Calculated properties

Q: What does DFT (r2SCAN) give for Tc$_{3}$Co (space group P6$_{3}$/mmc, No. 194) (remark: the magnetic order is undecided)?
A: The magnetic moment is 0.15 μB per atom.

Q: What does r²SCAN+rVV10 give for Sb(N$_{3}$)$_{3}$ (space group R$\bar{3}$, No. 148)?
A: The magnetic moment is 0.00 μB per atom.

Q: What does DFT (r2SCAN) give for HoNi5Ga7 (space group Imm2) (remark: 4f moments left out)?
A: The magnetic moment is 0.00 μB per atom.

Q: What does DFT (r2SCAN) give for Tb$_{5}$CoBi$_{2}$ (space group Pnma, No. 62) (remark: 4f moments left out; the magnetic order is undecided)?
A: The magnetic moment is 0.04 μB per atom.

Q: What does hybrid DFT (HSE06) give for Ba$_{3}$ZnTiWO$_{9}$ (space group P6$_{3}$mc, No. 186)?
A: The magnetic moment is 0.00 μB per atom.

Task: estimate the DFT (r2SCAN) result for YNi9Zn2 (space group P4/mbm) (remark: the magnetic order is undecided).
Answer: magnetic moment 0.38 μB per atom

Task: estimate the DFT (r2SCAN) result for LiSrYS$_{3}$ (space group C2/m, No. 12).
Answer: magnetic moment 0.00 μB per atom

Task: estimate the DFT (r2SCAN) result for Ta2Al (space group I4/mcm).
Answer: magnetic moment 0.00 μB per atom

Q: What does DFT (r2SCAN) give for W$_{24}$Mo$_{7}$Si (space group Fm$\bar{3}$m, No. 225)?
A: The magnetic moment is 0.00 μB per atom.

Q: What does DFT (r2SCAN) give for Ta$_{2}$Al$_{2}$C (space group P$\bar{3}$m1, No. 164)?
A: The magnetic moment is 0.00 μB per atom.

Q: What does DFT (r2SCAN) give for Tb6AuSb5 (space group C2/m) (remark: 4f moments left out)?
A: The magnetic moment is 0.00 μB per atom.

Q: What does DFT (r2SCAN) give for Gd2Zn17 (space group R-3m)?
A: The magnetic moment is 0.00 μB per atom.